{"compound": "PrAg₂In", "space_group": "Fm3̄m", "method": "r2SCAN", "remark": "4f moments left out", "magnetic moment [μB/atom]": 0.00}